First-principles data

TiZrHfN3 (No. 187), tin on the hafnium site (SnHf) (site 1 of 2), 1 out of 8 by r²SCAN+SOC → DOS within ~0.4 eV of EF 0.303 states/eV per atom
ZrTiN2 (P4mm), Mo substituting for Zr (site 4 of 4), 25% Mo by rMS-RPBEl → DOS within ~0.4 eV of EF 0.478 states/eV per atom
TaZr3Ca4N8 (No. 166) by r²SCAN+D3(BJ) → DOS within ~0.4 eV of EF 0.129 states/eV per atom
Hf3Y5N8 (No. 166), neutral vacancy on the yttrium sublattice (VY) (site 1 of 3), 32-atom host supercell by TM → DOS within ~0.4 eV of EF 0.133 states/eV per atom
YSc3Ge8 (C222) by vdW-DF2 → DOS within ~0.4 eV of EF 0.429 states/eV per atom
Ti4Zr2HfN7 (No. 160), lead on the titanium site (PbTi) (site 1 of 4), 25% Pb doping by PBEsol → DOS within ~0.4 eV of EF 0.273 states/eV per atom
HfZrTiTe6 (P3m1), neutral Te vacancy (site 1 of 6), 36-atom cell by r²SCAN+SOC → DOS within ~0.4 eV of EF 0.438 states/eV per atom
InGa3N3As (Cm) by rMS-RPBEl → DOS within ~0.4 eV of EF 0.062 states/eV per atom
In2Cu9Sc (No. 12), neutral vacancy on the copper sublattice (VCu) (site 3 of 3), 36-atom host supercell by HSE12s → DOS within ~0.4 eV of EF 0.392 states/eV per atom
La5Si3O (No. 193) by mBEEF → DOS within ~0.4 eV of EF 0.505 states/eV per atom
AlAg7 (No. 2), neutral vacancy on the silver sublattice (VAg) (site 4 of 4), 24-atom host supercell by PBEsol → DOS within ~0.4 eV of EF 0.284 states/eV per atom
SnNi4Sr2As3 (No. 115), bismuth on the tin site (BiSn), 1 out of 4 by r²SCAN+rVV10 → DOS within ~0.4 eV of EF 0.599 states/eV per atom